r2SCAN meta-GGA predicts that orthorhombic GaFeGe (space group Fddd) has an average Fe Bader charge of -0.08 e, an average Ga Bader charge of 0.17 e and an average Ge Bader charge of -0.08 e.
r2SCAN meta-GGA gives trigonal NbInSeS (space group P3m1) an occupied Se 4p band center relative to the Fermi level of -3.38 eV, an electron occupation of the 3p subshell per sulfur atom of 4.4 and an occupied S 3p band center relative to the Fermi level of -3.87 eV.
r2SCAN meta-GGA predicts that orthorhombic PdZnCuO4 (space group Imma) has a B/G of 3.20, a longitudinal speed of sound of 6.06 km s⁻¹, a sound velocity v_T (shear mode) of 2.85 km s⁻¹, an average acoustic velocity of 3.20 km s⁻¹, a Debye temperature (Θ_D) of 430 K and a minimum lattice thermal conductivity κ_min of 1.3 W/mK.
r2SCAN+U predicts that monoclinic VCu3Cs2F12 (space group Cm) has an electron occupation of the 5p subshell per cesium atom of 6.0, an occupied Cs 5p band centre relative to the VBM of -6.67 eV, an electron occupation of the 3d subshell per copper atom of 9.1, an occupied Cu 3d band centre relative to the VBM of -3.51 eV, an electron occupation of the 3d subshell per vanadium atom of 2.7 and an occupied V 3d band centre relative to the VBM of -4.10 eV.
r2SCAN meta-GGA predicts that monoclinic Be2CdRbF8 (space group C2/m) has a distance between the nearest beryllium and fluorine atoms of 1.52 Å, a distance between the nearest cadmium and fluorine atoms of 2.25 Å and a distance between the nearest rubidium and fluorine atoms of 2.99 Å.
r2SCAN+rVV10 predicts that KCuZrTe3 (space group P21/m) has an electron occupation of the 3p subshell per potassium atom of 6.0, an occupied K 3p band centre relative to the VBM of -14.66 eV, an electron occupation of the 3d subshell per copper atom of 9.8, an occupied Cu 3d band centre relative to the VBM of -2.73 eV, an electron occupation of the 4d subshell per zirconium atom of 2.8 and an occupied Zr 4d band centre relative to the VBM of -2.98 eV.
r2SCAN meta-GGA gives tetragonal Al3ZnAg12 (space group P4/mmm) a mean atomic volume of 16.6 Å^3/atom.
r2SCAN+rVV10 predicts that monoclinic SnAg2BaSe2S2 (space group C2) has a ΔE_hull of 6 meV per atom, a cohesive energy of 3.84 eV atom⁻¹, a mass per unit volume of 5.48 g/cm3 and a formation energy with SOC of -0.890 eV atom⁻¹.